## orthorhombic ReMoS₂Te₂ (Imm2), neutral vacancy on the Mo sublattice (V_Mo), 24-atom cell, from the pure elements
DFT-PBEsol results
defect formation energy: 2.92 eV

## monoclinic Sn₄Se₂TeS (C2/m)
DFT-PBEsol results
energy of formation: -0.39 eV/atom

## monoclinic Ge₂Si(100) surface (C2/m), 17.8 Å film, hydrogen-capped
HSE06@PBE results
computed smallest direct gap: 1.419 eV

## orthorhombic PdPtMgCa₂(100) surface (Imm2), 6.5 Å film
DFT-PBE results
surface energy: 0.94 J/m2

## rhombohedral AgNaClBr (R3m), neutral antisite Br on the Cl sublattice (Br_Cl), 28-atom cell
DFT-PBEsol results
mean outward shift of the defect site's first shell of neighbours: 0.070 Å
largest shift of a host atom: 0.092 Å

## rhombohedral GaInO₃(0001) surface (R3̄), 18.8 Å film
DFT-PBE results
ionization energy: 6.17 eV

## hexagonal BiTeCl (P6₃mc), 2D sheet, 2 layers
DFT (r2SCAN) results
remark: doubtful
electron affinity: 3.87 eV

## hexagonal CuNi (P6̄m2), Co-on-Cu substitution (Co_Cu), 12.5% Co
DFT-PBEsol results
density of states within about 0.4 eV of the Fermi level: 1.113 states/eV per atom
spin polarisation near the Fermi level: -43.89 %
largest spin moment on one atom: 1.667 μB